First-principles data

The (102) surface plane of zinc palladium oxide Zn$_{2}$PdO$_{4}$ [P4$_{1}$22] was studied in r²SCAN (remark: may be polar), where its surface energy equals 1.62 J m⁻². Within r²SCAN+rVV10, the (0001) surface plane of thallium protactinium oxide TlPa$_{3}$O$_{8}$ [P6$_{3}$/mmc] (remark: may be polar) is found to have a surface energy of 1.49 J m⁻². The (001) surface plane of La$_{2}$PbSb$_{2}$Te$_{3}$ [P4/nmm] was studied in r²SCAN+rVV10, where its surface energy equals 0.33 J m⁻². The (0001) surface plane of RhKGeSeS$_{3}$ [R$\bar{3}$] was studied in r²SCAN, where its surface energy equals 0.07 J m⁻². Within r²SCAN, the (11-21) surface of Ru3B2 [P-62m] is found to have a surface energy of 2.86 J m⁻². Within GGA-PBEsol, the (100) surface plane of calcium gallium oxide Ca$_{3}$GaO [Pm$\bar{3}$m] is found to have a surface energy of 0.76 J m⁻². The (10$\bar{1}$7) surface plane of lead thorium hafnium oxide Pb$_{5}$ThHf$_{4}$O$_{15}$ [R3c] was studied in r²SCAN (remark: perhaps lowered by a distortion), where its surface energy equals 1.05 J m⁻². Within r²SCAN, the (100) surface plane of B$_{2}$AsP [I$\bar{4}$2d] is found to have a surface energy of 1.83 J m⁻². Within r²SCAN, the (10$\bar{1}$1) surface plane of platinum thorium oxide Pt$_{2}$ThO$_{6}$ [P$\bar{3}$1m] is found to have a surface energy of 1.47 J m⁻². Within r²SCAN, the (111) surface plane of hafnium dinitride [I4/mcm] is found to have a surface energy of 1.74 J m⁻². The (01-14) surface of CeThO4 [P-3m1] was studied in r²SCAN+rVV10, where its surface energy equals 1.33 J m⁻². The (100) surface of B20 CoGe [P213] was studied in r²SCAN, where its surface energy equals 1.12 J m⁻². Within r²SCAN, the (001) surface plane of intermetallic W$_{3}$Al [P4/mmm] is found to have a surface energy of 2.56 J m⁻². Within r²SCAN, the (01$\bar{1}$5) surface plane of intermetallic Zr$_{2}$TaRe$_{3}$ [R$\bar{3}$m] is found to have a surface energy of 2.95 J m⁻². The (031) surface plane of intermetallic Tb$_{3}$Pd$_{3}$Ga$_{8}$ [Imm2] was studied in r²SCAN, where its surface energy equals 1.22 J m⁻². The (10-17) surface of Ti3AlB4N2 [P63/mmc] was studied in r²SCAN, where its surface energy equals 2.79 J m⁻². Within r²SCAN+rVV10, the (001) surface of Ba5Hf2S11 [P1] is found to have a surface energy of 0.30 J m⁻². Within r²SCAN, the (101) surface plane of Ta$_{2}$InBa$_{4}$TlO$_{12}$ [I4$_{1}$/a] is found to have a surface energy of 1.18 J m⁻². Within r²SCAN+rVV10, the (210) surface plane of BiNaKRbTe$_{3}$ [P2$_{1}$3] (remark: perhaps lowered by a distortion) is found to have a surface energy of 0.35 J m⁻². Within r²SCAN+rVV10, a (1 0 2)-oriented surface of tetragonal HgAl2SiAs4 [I-4] is found to have a surface energy of 0.79 J m⁻². Within r²SCAN, the (01$\bar{1}$2) surface plane of V$_{2}$Gd$_{2}$O$_{2}$Se$_{3}$ [P3m1] (remark: may be polar) is found to have a surface energy of 1.39 J m⁻². Within r²SCAN, the (100) surface of Zn5Ga16Sn3SbAs23 [P1] is found to have a surface energy of 0.68 J m⁻². The (10$\bar{1}$0) surface plane of tantalum rhenium nitride Ta$_{4}$ReN$_{3}$ [P$\bar{6}$m2] was studied in r²SCAN, where its surface energy equals 2.48 J m⁻². Within r²SCAN+rVV10, the (10$\bar{1}$0) surface plane of intermetallic Au$_{2}$InBi$_{2}$ [P6$_{3}$/mmc] is found to have a surface energy of 0.63 J m⁻². Within r²SCAN+rVV10, the (011) surface of K5Tl3O [Immm] is found to have a surface energy of 0.27 J m⁻². The (10$\bar{1}$0) surface plane of GeSi$_{2}$N$_{4}$ [P6$_{3}$/m] was studied in r²SCAN (remark: may be polar), where its surface energy equals 2.85 J m⁻². The (100) surface plane of HgBeSi$_{2}$As$_{4}$ [I$\bar{4}$] was studied in r²SCAN+rVV10, where its surface energy equals 0.74 J m⁻². Within r²SCAN, the (311) surface plane of zirconium dialuminide [Cmmm] is found to have a surface energy of 1.65 J m⁻². Within r²SCAN, the (20$\bar{2}$1) surface plane of Sc$_{2}$B$_{3}$C [P6/mmm] is found to have a surface energy of 2.36 J m⁻². Within r²SCAN+rVV10, the (0001) surface of Ba2PtI2 [R-3m] is found to have a surface energy of 0.09 J m⁻². The (001) surface plane of ordered Rb$_{0.5}$K$_{0.5}$Ti$_{2}$W$_{5}$Bi [P4mm] was studied in r²SCAN+rVV10, where its surface energy equals 0.13 J m⁻². Within r²SCAN, the (01$\bar{1}$2) surface plane of copper(I) perrhenate [P3$_{1}$21] is found to have a surface energy of 0.20 J m⁻².